First-principles data

formula & system & method & Δ_rH(298 K) [eV] \\
\hline
reaction Ni(tmeda)Cl2(g) + 5/2 SiH4(g) → NiSi2(s) + tmeda(g) + 1/2 SiCl4(g) + 5 H2(g) & tmeda: tetramethylethylenediamine & CCSD(T) with measured sublimation enthalpies and rev-vdW-DF2's formation energy of the solid & -1.72 \\